r2SCAN+rVV10 predicts that h-boron nitride [P6<sub>3</sub>/mmc, hexagonal] (remark: doubtful: it includes the strain energy of another functional's geometry) has a formation energy of -1.4 eV/atom. Measurements on it find a formation enthalpy of -252.3 kJ/mol (hexagonal (α, graphite-like)).